Al2GaPO7 [Cm] by r2SCAN+D4 -> CBM effective mass 0.44 m₀
MgHgZn₂Te₃Se [Cm] by HSE06 -> CBM effective mass 0.12 m₀
CdMg₃S₃Se [Pmm2] by WC -> CBM effective mass 0.21 m₀
KNaCa₂Cl₂Br₄ [Amm2] by TM (remark: doubtful) -> CBM effective mass 0.75 m₀
Cs₄Ag₂TaNbSe₈ [F222] by LDA -> CBM effective mass 2.62 m₀
Cs₂RbIrH₆ [Fm-3m] by PBEsol -> CBM effective mass 0.74 m₀
CdZn₄SSe₄ [I-4m2] by r2SCAN+D3(BJ) -> CBM effective mass 0.13 m₀
Ca₄N₂HI [R-3m] by LDA (VWN) -> CBM effective mass 0.74 m₀
Na₂Mg₂Si₂O₇ [P-31m] by LAK -> CBM effective mass 0.44 m₀
BeHgMg₂S₄ [R3m] by LDA -> CBM effective mass 0.21 m₀
Cd3Zn3SeTe5 [P3m1] by MGGAC -> CBM effective mass 0.23 m₀
MgBe₂ZnS₄ [P-42m] by mBEEF -> CBM effective mass 0.61 m₀
Sr₂AsBr [R-3m] by vdW-DF-cx (remark: doubtful) -> CBM effective mass 0.42 m₀
B2CS [I-42d] by PBEsol -> CBM effective mass 0.35 m₀
Cd6S5Te [P3m1] by EV93 -> CBM effective mass 0.17 m₀
Ga₃In₂As₄Sb [Imm2] by HSE06 -> CBM effective mass 0.03 m₀
HgZn₃SSe₃ [Cm] by GLLB-SC -> CBM effective mass 0.10 m₀
InGa₄Sb₂P₃ [Cm] by GAM (remark: doubtful: the gap is so narrow that the bands may be inverted) -> CBM effective mass 0.04 m₀
CsLiCdTeSe [C222₁] by r²SCAN -> CBM effective mass 0.22 m₀
CdHg3ZnS5 [R3m] by r²SCAN -> CBM effective mass 0.05 m₀
Ba₅SnS₆ [C2/m] by TASK (remark: doubtful) -> CBM effective mass 0.46 m₀
BeZnTeS [Cm] by HLE17 -> CBM effective mass 0.36 m₀
LiSrP [P4/nmm] by r2SCAN+SOC -> CBM effective mass 0.26 m₀
Ba₃Al₂WO₉ [P-3m1] by vdW-DF3-opt1 (remark: doubtful) -> CBM effective mass 1.33 m₀